formula	space group	system	method	remark	result
pyrite-type GeN$_2$	-	-	r²SCAN	-	calculated widest band gap in the vicinity of the Fermi level 2.940 eV; calculated HOMO-LUMO gap 2.940 eV
Sc6As2P3S	P-1	Zr substituting for Sc (next to 1 As, 3 P and 2 S), 1 in 18	r²SCAN+rVV10	doubtful: it includes the strain energy of another functional's geometry	substitution energy 0.69 eV
2H-NbSe2	P63/mmc	Mo substituting for Nb, 1 in 8	GFN1-xTB (tight binding)	-	electronic density of states near the Fermi level (within about 0.4 eV) 1.028 states/eV per atom
Zr2AlSi2	Immm	(100) surface, 7.7 Å film	DFT-LDA	doubtful: it includes the strain energy of another functional's geometry	surface energy per unit area 2.06 J/m2
Bi$_2$Te$_2$Se	P2$_1$/m	-	r²SCAN	-	average volume per atom 34.1 A^3/atom
Sb$_3$Te$_2$	R$\bar{3}$m	selenium at the tellurium position, site fraction 1/26	r²SCAN	-	a 4.231 Å; lattice constant c 31.04 Å; mean dopant-site bond length (CN = 6) 3.264 Å; atomic volume change ΔΩ/Ω$_0$ -0.375 %
magnesium cadmium zinc oxide MgCd$_3$Zn$_2$O$_6$	R3	lanthanum at the magnesium position, site fraction 1/4	GGA-PBEsol	-	substitution energy -2.05 eV
TaTe$_4$I	P$\bar{1}$	two-dimensional crystal, 1-layer	rVV10	-	E$_{vac}$ − E$_{VBM}$ 5.23 eV
Pt7Cu5	C2/m	(010) surface, 8.1 Å film	r²SCAN	-	electronic density of states near the Fermi level (within about 0.2 eV) 1.107 states/eV per atom
BPSe$_4$	I$\bar{4}$	(100) face, 8.4 Å thick film	optB86b-vdW	-	E$_{vac}$ − E$_{VBM}$ 5.42 eV
Ba2Pd4SbBi3	C222	Pt substituting for Pd (site 2 of 3), 1 in 12	r²SCAN	doubtful: it includes the strain energy of another functional's geometry	substitution energy 0.07 eV
V2AlC MAX phase	P63/mmc	-	SG4	-	electronic density of states near the Fermi level (within about 0.4 eV) 0.551 states/eV per atom